First-principles data

* the transition state of the gas-phase ligand exchange Ti(CH3)Cl3 + SiH2I2 → Ti(CH3)Cl2I + SiH2ClI, singlet path: ωB97X-D3(BJ) Ti-Cl distance (breaking bond) 2.50 angstrom, Ti-Cl Mayer bond order (breaking bond) 0.55, Si-I distance (breaking bond) 2.71 angstrom, Si-I Mayer bond order (breaking bond) 0.64, length of the forming Ti–I bond 2.70 angstrom, forming-bond Ti-I Mayer BO 0.78
* amorphous In-Zn oxide (In:Zn = 1:5), Zn atom (bonded to 4 O; 2.32 Å from the defect) at two interstitial H from a split H2 (charge 0; as one H on metal and a hydroxyl; the metals nearest to either H are Zn at 1.7 Å, Zn at 1.7 Å, Zn at 2.3 Å, Zn at 2.4 Å and Zn at 2.6 Å): LAK on r2SCAN geometries (remark: such values missed their lab check; a learned potential made the glass) ⁶⁷Zn NQCC (C_Q) -16.2 MHz
* Sb atom replacing Si at the coincident-lattice interface between tetragonal MoSi2(110) and the (0001) face of Ti, one solute per 0.71 nm² of interface, lattice-matched at 4:9 surface cells with a 0.1° twist, mismatch strain of 2.8% and 2.5% taken up by Ti: r²SCAN (remark: not checked against measurements; an idealized interface, with no sites tried inside the Ti; a lower structure may exist; a lower, rearranged form isn't counted; the conductor would break within itself first) free-surface segregation energy from a substitutional site in bulk MoSi2, solute on the Ti fracture surface (negative if bound) -2.87 eV
* α-aluminum(III) oxide (R-3c), hafnium–vacancy complex (Hf_Al–Vac_Al), charge 0, spin 1, about C1 symmetry, nucleus: Al with 6 O at 1.83 to 1.96 Å, 1.88 Å from the atom with the most spin: r2SCAN on HSE06 geometries e²qQ/h of ²⁷Al -1.71 MHz, integrated spin magnetization in the atom's Voronoi volume -0.005 electrons
* interstitial H near the interfaces of the Si(001)/SiO2/Hf0.5Zr0.5O2 stack, 3.1 Å into the amorphous Hf0.5Zr0.5O2 from interface 2, the first interface of SiO2 with Hf0.5Zr0.5O2, bonded to 1 O at charge +1, bonded to 2 Hf + 1 Zr at charge -1: HSE (remark: one site in one model; a metastable level; the H stays a proton, with its electrons on the stack's own atoms; this method missed its lab check) 0/-1 trap level above the silicon valence band edge 0.73 eV, E_C − E_t (0/-1, Si) 0.39 eV, E_t − E_v (0/-1), a-SiO2 4.21 eV, separation between the amorphous SiO2 conduction-band edge and the 0/-1 trap level, E_C − E_t 3.27 eV, E_t − E_v (0/-1), a-Hf0.5Zr0.5O2 3.88 eV, separation between the amorphous Hf0.5Zr0.5O2 conduction-band edge and the 0/-1 trap level, E_C − E_t 1.43 eV
* bond-breaking step Mo(CH2CHCHCH2)3* → Mo(CH2CHCHCH2)2(CH2CHCHCH)* + hydrogen adatom on molybdenum (110) with a preadsorbed CH2CHCHCH2 density of 1.7 nm⁻², 1.75 nm² surface supercell: optB88-vdW//rev-vdW-DF2 (remark: the same calculation in rev-vdW-DF2 missed its lab check on clean surfaces' barriers; any barrier to entering the layer is left out) saddle-point energy with respect to the gaseous reactant -3.38 eV
* subsurface interstitial H under the stepped Rh(211) surface, 1.4 H atoms/nm², most stable site up to 2.15 Å deep: BEEF-vdW on rescaled rev-vdW-DF2 geometries (remark: the same calculation in rev-vdW-DF2 missed its lab check on pure metals) absorption energy of H relative to ½ H2(g) (negative = exothermic) 0.36 eV, E − E(H on surface) 0.74 eV
* homogeneous gas-phase protolytic reaction between Ta(OH)Cl4 and H2O producing Ta(OH)2Cl3 and HCl: transition-state theory with Eckart tunneling on PBE0-D3(BJ)//ωB97X-D3(BJ) (remark: the same calculation in ωB97M-V missed its lab check on rates) common logarithm of the high-pressure limiting rate coefficient in cm³ molecule⁻¹ s⁻¹ at 100 °C -14.3, common logarithm of the high-pressure limiting rate coefficient in cm³ molecule⁻¹ s⁻¹ at 200 °C -14.1, common logarithm of the high-pressure limiting rate coefficient in cm³ molecule⁻¹ s⁻¹ at 300 °C -14.0, common logarithm of the high-pressure limiting rate coefficient in cm³ molecule⁻¹ s⁻¹ at 400 °C -13.8
* activated complex in the gas-phase protolytic reaction between GaH(CH3)2 and H2 that yields GaH2(CH3) and CH4, along the singlet reaction coordinate: ωB97X-D3(BJ) length of the forming H–C bond 1.50 angstrom, forming-bond H-C Mayer BO 0.30
* alpha-quartz SiO2 (P3221), S on O's site next to a vacancy of Si, charge +1, spin 1/2, about C1 symmetry, nucleus: Si with 4 O at 1.58 to 1.82 Å, part of the defect, 5.61 Å from the atom with the most spin: HSE (remark: this charge is never the stable one; the isotropic part lacks core polarization) ²⁹Si A-tensor principal component of least magnitude 0.10 MHz, middle principal silicon-29 HFC value by magnitude 0.11 MHz, ²⁹Si principal hyperfine coupling constant of largest magnitude -0.20 MHz
* 3C-carborundum, substitutional silver impurity at the silicon site, 3C polytype, charge -2, spin 1/2, about C3v symmetry, nucleus: C with 4 Si at 1.87 to 1.90 Å, 6.4 Å from the atom with the most spin, mean of 3 alike: HSE ¹³C isotropic hyperfine parameter a_iso 8.62 MHz, dipolar part of the ¹³C hyperfine interaction, (A∥ − A_iso)/2 1.31 MHz, integrated spin magnetization in the atom's Voronoi volume 0.012 electrons, N_s↑ − N_s↓ in the atom's PAW sphere 0.001 electrons, PAW-sphere p spin population of the atom 0.007 electrons
* AlN(10-10), with one F on each top Al and one H on each top N, C atom (bonded to 3 H and N; one of 8 alike) of intact adsorbed Hf(NMe2)4, adsorbed at a surface density of 1.08 × 10¹⁴ per cm²: r2SCAN ΔSCF on r2SCAN+rVV10 geometries (remark: not checked against measurements) core-level shift of C 1s, referenced to C bonded to 3 H and N in isolated Hf(NMe2)4, mean of 8 such atoms 0.45 eV, ΔE_IS(C 1s) relative to C bonded to 3 H and N in gaseous Hf(NMe2)4, averaged over 8 such atoms 1.27 eV, final-state (screening) contribution to the C 1s core-level shift relative to C bonded to 3 H and N in gaseous Hf(NMe2)4, a mean over 8 such atoms -0.82 eV
* one additional C atom incorporated in an amorphous W2C matrix, averaged over cells, tunneling neglected: RPBE + harmonic transition-state theory on rescaled r2SCAN geometries and vibrations (remark: not checked against measurements; an unconverged hop may be higher; mostly host atoms move at a saddle, so the prefactor is poor; exchange with the host's own atoms wasn't searched, and may be easier; for H in metallic glasses such barriers are mostly above the measured ones; a learned potential made the glass; may be off by several orders of magnitude) diffusion coefficient at 25 °C as log₁₀(D/(m²/s)) -46.4, diffusion coefficient at 100 °C as log₁₀(D/(m²/s)) -38.4, diffusion coefficient at 400 °C as log₁₀(D/(m²/s)) -24.1
* Os (P63/mmc), dissolved Ni: RPBE on r2SCAN geometries (remark: the same calculation in r2SCAN missed its lab check on differences between solutes) equilibrium activation energy for diffusion by the vacancy mechanism, relative to its most stable site 5.52 eV
* H-decorated P_C near the interface of SiO2 on 4H-SiC(11-20), 2.1 Å deep in the 4H-SiC, measured from interface 1: HISS (remark: one site in one model; not checked against measurements) ΔE_pass (molecular H2 reference, E_F at 4H-SiC midgap, negative if exothermic) -0.27 eV
* zeta-diniobium pentoxide, gold interstitial: G0W0 from r2SCAN + r2SCAN relaxation energies (remark: a lower state may be missing; spin-orbit coupling matters here, and is left out; less sure for a partly filled d or f shell; the host's gap is unsure; not converged with the cell's size; not checked against measurements) transition level (+3/+1) above E_v 1.63 eV
* InAs (F-43m), C on As's site at the antiphase boundary on (110), after sliding sideways from the ideal structure, charge -1: PBEsol on r2SCAN geometries (remark: not checked against measurements; the reference site may not be converged) segregation energy at the site closest to the fault plane (negative = bound) -0.088 eV, fault segregation energy on the r2SCAN ground-state site near the fault, not the most stable site in this method, negative means binding -0.057 eV
* dimerized Ge(100)-(2×1) with one OH at the same end of every dimer in the row and one H at the opposite end, etch step (*Ge)2(*GeH)Ge(OH) + HF(g) + H2O(g) → (*Ge)(*GeH)GeF(OH) + *GeH + H2O(g) (HF breaking the Ge-Ge back bond, with H2O as the proton's relay), reacting Ge with initial Ge–O 1.80 Å and Ge–Ge 2.44, 2.45, 2.52 Å, 2.44 Å bond cleaved, 1.28 nm² supercell: transition-state theory on HSE06-D3(BJ)//r2SCAN+rVV10 (remark: r2SCAN+rVV10 missed its lab check on barriers; a higher saddle may lie on the way) log10 of the rate constant in s⁻¹ for reaction from the adsorbed state at 25 °C -24.1, log10 of the rate constant in s⁻¹ for reaction from the adsorbed state at 250 °C -8.3, log10 of the rate constant in s⁻¹ for reaction from the adsorbed state at 600 °C 0.1
* orthorhombic strontium bismuth tantalum oxide (Cmc2_1), substitutional tin impurity at the tantalum site: r2SCAN with HSE06 band edges (remark: this method missed its lab check) q_max (stable charge states) 1 e, lowest thermodynamically stable charge state -1 e
* solid Mo(C11H19N2)2(NtBu)Cl2 (C11H19N2 has SMILES CC(C)(C)c1cc(C(C)(C)C)[n-]n1), P21/c molecular crystal, primitive cell of 4 formula units, disorder represented by an ordered model: PBE0-D4//rev-vdW-DF2 (remark: the same calculation in rev-vdW-DF2 missed its lab check on differences between like compounds) electronic energy change on sublimation (no vibrational terms) 144.2 kJ/mol, subl. enthalpy (298 K, ΔE_static − 2RT approximation) 139.2 kJ/mol, D4 dispersion correction to the static sublimation energy 156.5 kJ/mol
* gallium zinc oxide (amorphous, 2 Ga per 1 Zn), O atom (bonded to 3 Ga; 3.28 Å from the defect) at an O vacancy (charge +2; the missing O was bonded to 3 Ga; nearest metals Ga at 2.0 Å, Ga at 2.5 Å, Ga at 3.1 Å, Ga at 3.5 Å and Ga at 3.5 Å): LAK on r2SCAN geometries (remark: such values missed their lab check; a learned potential made the glass) ¹⁷O quadrupolar coupling constant C_Q 4.41 MHz
* Hf(NH3)Br on the mixed hafnium/nitrogen-terminated HfN (100) surface: RPBE//rev-vdW-DF2 (remark: the same calculation in rev-vdW-DF2 missed its lab check) formation energy referenced to solid Hf and gas-phase HBr, NH3 and H2 -1.22 eV
* elemental ruthenium (Fm-3m), uniaxial strain ε_zz, z ⊥ (100), ε_xx = ε_yy = ε_xy = 0: r²SCAN (remark: not checked against measurements; run without spin, though a magnetic state lies lower at the highest stress; in r2SCAN an instability sets in before the peak) theoretical strength in uniaxial strain, taken at the first true-stress peak 56.8 GPa, engineering strain corresponding to the ideal tensile strength 27 %, ideal strength σ_max normalised to the longitudinal elastic modulus 0.113
* Zn_Ti in a-Ru50Ti50, mean value over the sites sampled: PBEsol on r2SCAN geometries (remark: not checked against measurements; a learned potential made the glass; only 1 site gave a value; sites were chosen for an easy hop of the host's atom) binding energy of the solute–V_Ti pair at neighbouring sites (positive = bound) 0.03 eV, activation barrier for a jump into an adjacent vacant Ti site 0.94 eV
* F on O's site in amorphous InGaZnO4, at an O site originally bonded to Ga at 1.81 Å, Zn at 2.00 Å, In at 2.10 Å: HSE (remark: a learned potential made the glass; not checked against measurements; one site in one model) Fermi level, counted upwards from the conduction band minimum, at which the ion takes two electrons and parts into a neutral O vacancy and a distant ion (charge +1) 0.35 eV
* wurtzite GaN (P63mc), Al on Ga's site next to Be on Ga's site, net spin 1 μB at charge 0 and 0 μB at charge -1: r²SCAN (remark: one charge would lose its carrier to a band; from an extrapolated curve; such values missed their lab check) E(q = 0, R_eq of q = -1) − E(q = 0, R_eq of q = 0) 0.54 eV, Huang–Rhys factor on the q = 0 potential energy surface, starting from the q = -1 structure 16
* amorphous Si40O70 cell representing SiOₓ at x = 1.75, reaction Si-O + H2 → Si-H + H-O of one molecule with one Si-O bond, one selected typical bond of 1.63 Å, first shell of 3 O and 1 Si around the attacked Si and 2 Si around the departing O, whose bond angle is 144°: rev-vdW-DF2 on r2SCAN+rVV10 geometries (remark: the same calculation in r2SCAN+rVV10 missed its lab check on reaction energies; the glass is a bond-switching model) energy of reaction from the separated gas molecule and glass, negative when energetically favored 1.58 eV
* β-Si3N4(0001) terminated with 6.0 NH2/nm² and 6.0 NH/nm², etch step (*N)2(*NH)Si(NH2) + HI(g) → (*N)2(*NH)SiI + NH3(g) (HI replacing NH2), surface unit cell of 1.50 nm²: RPBE//r2SCAN+rVV10 (remark: r2SCAN+rVV10 missed its lab check on barriers; a higher saddle may lie on the way; the saddle covers only a later part of the step; the saddle may be that of another motion) ΔE‡ relative to the adsorbed state 1.84 eV
* N diffusion along the Ir(111)/Si-terminated 3C-SiC(111) coincidence interface, domain-matched at 4:3 surface unit cells, 30° twist, SiC carrying strains of 1.9% and 1.9%: RPBE (remark: the same calculation in r2SCAN missed its lab check; an idealized interface) energy difference between substitutional N and the most stable state of N there 0.81 eV, energy penalty for interstitial occupancy by N relative to its most stable state there 0.00 eV
* m-zirconium(IV) oxide, substitutional iridium impurity at the zirconium site, charge +1, spin 1, about C1 symmetry, nucleus: Zr with 7 O at 2.02 to 2.37 Å, 3.43 Å from the atom with the most spin: DD-PBE0 on HSE06 geometries (remark: hardly checked against measurements for such a metal; the ground state is unsure; the isotropic part is numerically unsure by about 3 MHz; the isotropic part lacks core polarization) ⁹¹Zr Fermi contact term A_iso -5.13 MHz
* intermediate formed when WO2Cl2 undergoes gas-phase ligand exchange with BBr3 to yield WO2BrCl and BBr2Cl, singlet, whose only reacting bonds are the old W-Cl and the new W-Br, off the path: ωB97M-V//ωB97X-D3(BJ) (remark: not checked against measurements) ΔH(298 K) relative to separated reactants -99.0 kJ/mol
* Pt (Fm-3m), step along [011] on the (100) surface, unreconstructed, one layer high, from the vicinal (5 -1 1) surface with terraces 6.9 Å wide: RPBE on rescaled PBEsol geometries (remark: the same calculation in r2SCAN+rVV10 missed its lab check; not converged with the slab's thickness or the k-mesh) step energy per repeat unit along the edge -2 meV, step formation energy β per unit length -0.7 meV/Å